Calculated properties

r2SCAN+rVV10 run on (110) surface of cubic (fluorite, Fm-3m) CeO2, bare, lowest termination found (remark: not checked against measurements) finished: surface energy = 1.44 J/m²
r2SCAN+rVV10 run on exposed (-101) plane of monoclinic HfO₂ (P21/c), with water at a chemical potential of -1.5 eV from a free molecule's energy at 0 K, lowest termination found (remark: this method missed its lab check) finished: surface energy = 1.63 J/m²
r2SCAN+rVV10 run on the (101) surface of rutile (P42/mnm) TiO2, bare, lowest termination found (remark: not checked against measurements) finished: surface energy = 1.47 J/m²
r2SCAN+rVV10 run on exposed (001) plane of monoclinic ZrO₂ (P21/c), with water at a chemical potential of -1.0 eV from a free molecule's energy at 0 K, lowest termination found (remark: this method missed its lab check) finished: surface energy = 1.14 J/m²
r2SCAN+rVV10 run on the (0001) surface of wurtzite (P63mc) AlN, with water at a chemical potential of -1.0 eV from a free molecule's energy at 0 K, lowest termination found, mean of both sides, with OH⁻ added on the polarization's positive face and H⁺ added on its negative one (remark: this method missed its lab check) finished: surface energy = 0.70 J/m²
r2SCAN+rVV10 run on exposed (101) plane of monoclinic Hf₀.₅Zr₀.₅O₂ (P21/c), with water at a chemical potential of -1.0 eV from a free molecule's energy at 0 K, lowest termination found (remark: not checked against measurements) finished: surface energy = 2.01 J/m², water coverage = 0 H2O per nm²